Calculated properties

[ωB97M-V/SMD//B3LYP-D4] third intermediate in the aqueous cleavage of the Si-O bond of Si(OSiH3)(OH)2-OSiH3 (a cluster model of SiO2) by water (helped by F⁻), 3 further explicit waters, etchant at 1 mol/L, associative path; at this point: adduct: Si-O Wiberg bond order (bond to the leaving group) = 0.35, intrinsic atomic orbital charge on the central Si = 1.86 e, intrinsic atomic orbital charge on the leaving O = -0.86 e
[r2SCAN] amorphous oxide with a metal composition of In:Ga:Zn = 5:1:6, O atom (bonded to 3 In at 2.07 to 2.20 Å), quenched sample no. 2, free of defects (remark: such values missed their lab check; a learned potential made the glass; the sign means little, as η is near 1): quadrupole coupling C_Q of ¹⁷O = -2.98 MHz, field-gradient asymmetry η = 0.95
[r2SCAN+rVV10] Ir_5/NH-TiN(111) (full NH layer on the next N sites) (remark: an idealized termination; this method missed its lab check; reactions weren't searched for, so a lower one may exist): energy of a form that breaks surface bonds, relative to the lowest intact form = -1.34 eV
[r2SCAN] Ga-Zn-O in the amorphous phase (Ga:Zn at. ratio 1:1), Zn atom (bonded to 4 O; 3.61 Å from the defect) at interstitial H (charge -1; as a hydroxyl; nearest metals Ga at 2.3 Å, Zn at 2.5 Å, Zn at 2.8 Å, Zn at 2.9 Å and Zn at 3.0 Å) (remark: such values missed their lab check; a learned potential made the glass; metals trap two of the electrons, and in HSE06 such forms are almost never as stable as charge +1; includes a lasting rearrangement of the glass): quadrupole coupling C_Q of ⁶⁷Zn = 16.0 MHz, field-gradient asymmetry η = 0.58
[r2SCAN] 4H-SiC, Mg substituting for C, 4H structure, C(k) site, charge state 0, Mg off-site as in an interstitial–vacancy complex: distance from Mg to Si (the 3rd nearest Si among the neighbors of Mg and of its starting site) = 2.28 Å, stretching force constant between Mg and Si (the 3rd nearest Si among the neighbors of Mg and of its starting site) = 11.6 eV/Å², distance from Mg to Si (the 4th nearest Si among the neighbors of Mg and of its starting site) = 2.73 Å, stretching force constant between Mg and Si (the 4th nearest Si among the neighbors of Mg and of its starting site) = 2.6 eV/Å²
[a mean-field microkinetic model on optB88-vdW//rev-vdW-DF2 (worse than guessing on published processes)] thermal ALD of IrAl on Al/Ir-terminated IrAl(110) from Ir(CH2CHCH2)3, then Al(C2H5)3, doses: 10 Pa for 2 s then 100 Pa for 10 s, with 5 s purges (remark: this model missed its lab check; the model has no sink for the precursor's carbon, so any that stays limits growth; no growth of IrAl, with solid C favoured; that may be false, as this functional puts deposition too far uphill; not yet steady): net Al growth per cycle (200 °C) = 0.00 atoms/nm², net Ir growth per cycle (200 °C) = 0.00 atoms/nm²
[r2SCAN+rVV10//rev-vdW-DF2] detachment of the CCHCHCHCH ring from Rh(cyclo[CCHCHCHCH])(C2H4)2* on Rh(111), with the ring and Rh(C2H4)2 both remaining adsorbed (remark: the same calculation in rev-vdW-DF2 missed its lab check; the saddle has no imaginary mode on a rigid slab; the slab's lower magnetic state isn't used): activation barrier from the adsorbed reactant = 0.61 eV
[transition-state theory on PBEsol with r2SCAN+rVV10's prefactor] a single W adatom on one layer of pseudomorphic Al on Ru(0001) (remark: not checked against measurements; functionals disagree on its spin; the added element's arrangement is assumed): rate per path of hopping in the easiest direction (25 °C) = 3.6e+07 s⁻¹, rate per path of hopping in the easiest direction (100 °C) = 3.3e+08 s⁻¹, rate per path of hopping in the easiest direction (250 °C) = 4.3e+09 s⁻¹, rate per path of hopping in the easiest direction (400 °C) = 1.8e+10 s⁻¹
[LDA] polar orthorhombic (Pca21) ZrO2 with Cr on 6.25% of the cation sites and compensating vacancies on 1.56% of the O sites, stress-free, one quasi-random Zr30Cr2O63 cell, uniform polarization reversal with oxygen crossing the cation planes, through Pbcm (remark: the same calculation in r2SCAN+rVV10 missed its lab check; real films switch at far lower fields): intrinsic coercive field from the path's steepest slope (forward) = 17.6 MV/cm, intrinsic coercive field from the path's steepest slope (backward) = 18.3 MV/cm
[PBEsol ΔSCF on r2SCAN+rVV10 geometries] clean Si(100)-p(2×2) with buckled dimers, C atom (in C2H6N; bonded to 3 H and N; one of 2 alike) of reacted Ta(NMe2)5 (split into C6H18N3Ta (on Si) and 2 × C2H6N (on Si)), adsorbate coverage of 0.85 per nm² (remark: its lab check passed, but had no case like this; other products may be lower): core-level C 1s binding energy (from the vacuum level of the adsorbate-free surface, calibrated to one measured line) = 290.32 eV
[r2SCAN-D4//ωB97X-D3(BJ)] the gas-phase dissociative ionization e⁻ + SiH(NiPr2) → Si(NiPr2) + H⁺ + 2 e⁻ (remark: not checked against measurements): thermochemical threshold energy at 0 K = 16.67 eV
[HSE06] H interstitial near the amorphous HfO2/amorphous InGaZn4O7 interface, on the a-HfO2 side, 4.7 Å from interface 1, bonds: 1 O at charge +1, 3 Hf at charge -1 (remark: one site in one model): net spin moment (charge state +1) = 0.00 μB, length of the H atom's shortest bond, to O (charge state +1) = 0.994 Å, intrinsic atomic orbital (IAO) charge of the H atom (charge state +1) = 0.36 e
[rev-vdW-DF2//PBE0-D3(BJ)] gas-phase reaction Al(acac)I2 → Al(CH3C(O)CHC(CH2)O)I2 + H, acac: acetylacetonate (remark: not checked against measurements): reaction enthalpy at 298 K = 379.5 kJ/mol
[ωB97X-D3(BJ)] transition state of the gas-phase oxidative addition Ir(acac)(CO)2 + SiH2Cl2 → IrH(SiHCl2)(acac)(CO)2, singlet path; acac: acetylacetonate: Si-H distance (breaking bond) = 1.56 Å, Si-H Mayer bond order (breaking bond) = 0.74, Ir-Si distance (forming bond) = 2.53 Å, Ir-Si Mayer bond order (forming bond) = 0.48, Ir-H distance (forming bond) = 1.93 Å, Ir-H Mayer bond order (forming bond) = 0.19
[r2SCAN+rVV10] p(2×1)-O/Mo(110) (0.5 ML, threefold hollow), surface Mo atom (bonded to 2 O and 10 Mo, and to I of the adsorbate; 1.1 Å below the adsorbate-free surface's top heavy atom) beside intact adsorbed EtI, adsorbate coverage of 0.89 per nm²: shortest bond length Mo-O = 2.04 Å, longest bond length Mo-O = 2.08 Å, shortest bond length Mo-Mo = 2.60 Å, longest bond length Mo-Mo = 3.18 Å, bond length Mo-I (to the adsorbate) = 3.19 Å
[PBEsol on rescaled r2SCAN geometries] Al (Fm-3m), (111) cleavage through a layer of substitutional Mg on Al sites, magnesium sheet concentration 3.63/nm², equivalent to 1 in every 4 primitive planar cells, neutral supercell, split at an interlayer distance of 2.30 Å (remark: the same calculation in r2SCAN missed its lab check): change in the relaxed work of separation per Mg atom (its segregation energy from the crystal to the new surface, negative if it embrittles) = -0.31 eV, relative change in the relaxed work of separation (from the pure crystal's) = -9.0 %
[harmonic transition-state theory on r2SCAN+rVV10//rev-vdW-DF2] reaction C2H2* → 2 CH* on N-terminated ε-TaN(10-11) (remark: the same calculation in rev-vdW-DF2 missed its lab check on barriers; a much lower path may exist): log10 of the forward rate constant in s⁻¹ (200 °C) = -12.3, log10 of the forward rate constant in s⁻¹ (300 °C) = -7.9, log10 of the forward rate constant in s⁻¹ (400 °C) = -4.7, log10 of the backward rate constant in s⁻¹ (300 °C, per site at unit coverages) = -13.0, log10 of the reaction probability per collision from the gas (300 °C) = 0.0
[CCSD(T)//ωB97X-D3(BJ)] gaseous RuH(CO), name: carbonylhydridoruthenium (remark: not checked against measurements; a ground state's spin is unsure): adiabatic electron affinity = 1.12 eV, anion vertical detachment energy = 1.96 eV
[rev-vdW-DF2] single N-for-Ni substitution 0.7 Å under the terminating Si plane of NiSi2(111), structural relaxation displaces nitrogen from the site: height of N above the clean surface's top atoms = 0.74 Å, displacement of N from the lattice site = 1.46 Å, distance from N to the nearest Si = 1.83 Å, Bader charge of N = -2.07 e, largest displacement of a host atom = 0.54 Å
[PBEsol] Si substituting for Co at the Σ9 (221)[1-10] symmetric tilt grain boundary in fluorite CoSi2, 1 antisite/1.27 nm² (remark: not checked against measurements): Rice-Wang change in the work of separation per antisite atom (negative if embrittling) (antisite atom left where the cleavage finds it) = -0.81 eV
[transition-state theory with Eckart tunneling on PW6B95-D3(BJ)//ωB97X-D3(BJ)] the gas-phase addition MoO2I2 + SiH4 → MoH(O)(SiH3O)I2 (remark: not checked against measurements; may be far slower at low pressure): log10 of the rate constant in cm³ molecule⁻¹ s⁻¹ (100 °C, high-pressure limit) = -24.3, log10 of the rate constant in cm³ molecule⁻¹ s⁻¹ (200 °C, high-pressure limit) = -22.0, log10 of the rate constant in cm³ molecule⁻¹ s⁻¹ (300 °C, high-pressure limit) = -20.5, log10 of the rate constant in cm³ molecule⁻¹ s⁻¹ (400 °C, high-pressure limit) = -19.4
[r2SCAN + a Boltzmann size-effect model] CsCl-type MgAu, (111)-oriented single crystal, current in the (111) plane at 90° to [10-1], completely diffuse boundary scattering at the surfaces (remark: not checked against measurements; its bulk resistivity comes from a calculation that missed its lab check): square-wire resistivity at 295 K (5 nm wide) = 22.7 μΩ cm, square-wire resistivity at 295 K (10 nm wide) = 14.3 μΩ cm, square-wire resistivity at 295 K (20 nm wide) = 9.93 μΩ cm
[LDA] Pca2₁ HfO2 with 6.25% Si on the cation sites, (001) epitaxial film, -1% biaxial strain, alloy modeled by one Hf30Si2O64 SQS (remark: not checked against measurements): lattice constant a = 5.155 Å, lattice constant b = 4.899 Å, lattice constant c = 5.003 Å
[ωB97X-D3(BJ)] gaseous Ir(EtCp)(CO), name: carbonyl(ethylcyclopentadienyl)iridium (remark: a ground state's spin is unsure): Hirshfeld charge on the Ir atom = 0.02 e, Hirshfeld charge on the ethylcyclopentadienyl ligand = 0.05 e, Hirshfeld charge on the carbonyl ligand = -0.08 e, Hirshfeld spin population on the Ir atom = 1.39, Hirshfeld spin population on the ethylcyclopentadienyl ligand = 0.40, Hirshfeld spin population on the carbonyl ligand = 0.21
[HSE06 ΔSCF on r2SCAN+rVV10 geometries] pristine α-Al2O3(0001), surface Al atom (bonded to 3 O, and to Ru of the adsorbate; 0.5 Å above the adsorbate-free surface's top heavy atom) beside intact adsorbed Ru(EtCp)2, adsorbate coverage of 0.73 per nm² (remark: its lab check passed, but had no case like this; its calibration, in a metal, may not carry over): core-level Al 2p3/2 binding energy (from the vacuum level of the adsorbate-free surface, calibrated to one measured line) = 78.30 eV
[DD-r2SCAN] beta-Si3N4, Os substituting for Si, total magnetic moment 2 μB for q = -4 and 1 μB for q = -5, metastable configuration at q = -5 (remark: one charge is never the lowest (negative U); the spin is unsure; an unsure charge correction): mass-weighted displacement ΔQ between the charge states (-4/-5) = 3.32 amu^½ Å, largest displacement of an atom between the charge states (-4/-5) = 0.44 Å
[r2SCAN] wurtzite AlN alloyed with Zn and Zr at 4.17% and 4.17% of the cation sites, respectively, zero stress, one Al44Zn2Zr2N48 special quasirandom structure (SQS) (remark: the same calculation in HSE06 missed its lab check): computed band gap (counting any defect levels) = 4.0 eV
[HSE06 on r2SCAN geometries] In-Ga-O in the amorphous phase (In:Ga at. ratio 2:1), Ga atom (bonded to 4 O; 3.22 Å from the defect) at an O vacancy holding one H (charge +1; as H on metal; the missing O was bonded to 1 In and 2 Ga; nearest metals Ga at 2.1 Å, Ga at 2.5 Å, In at 3.1 Å, Ga at 3.2 Å and Ga at 3.6 Å) (remark: such values missed their lab check; a learned potential made the glass; the sign means little, as η is near 1): quadrupole coupling C_Q of ⁷¹Ga = 15.5 MHz
[r2SCAN+rVV10] B4-type AlN with 8.33% of its cation sites occupied by In, columnar dopant ordering along the c axis, Al44In4N48 cell relaxed to zero stress, spatially uniform P reversal passing through the layered hexagonal configuration (remark: not checked against measurements): switching barrier = 289.5 meV per formula unit, energy of the reversed state relative to the start, with the dopants left in place = 0.0 meV per formula unit, spontaneous polarization (half the charge switched along c) = 132.6 μC/cm²
[ωB97X-D3(BJ)] gaseous N2F2⁺, doublet, cation of: difluorodiazene: zero-point energy = 0.338 eV
[harmonic transition-state theory on r2SCAN+rVV10//rev-vdW-DF2] dissociation of adsorbed CH2CH into C2H2* and H* on Al-terminated RuAl(100) (remark: the same calculation in rev-vdW-DF2 missed its lab check on barriers): log10 of the forward rate constant in s⁻¹ (200 °C) = -0.2, log10 of the forward rate constant in s⁻¹ (300 °C) = 1.8, log10 of the forward rate constant in s⁻¹ (400 °C) = 3.3, log10 of the backward rate constant in s⁻¹ (300 °C, per site at unit coverages) = 7.3
[r2SCAN+rVV10] ZnTe (F-43m), Cr on Zn's site: unpaired electrons (charge +1) = 3, unpaired electrons (charge 0) = 4, unpaired electrons (charge -1) = 5, local moment on the Cr atom (charge +1, in its PAW sphere) = 3.19 μB, local moment on the Cr atom (charge 0, in its PAW sphere) = 3.43 μB, local moment on the Cr atom (charge -1, in its PAW sphere) = 3.70 μB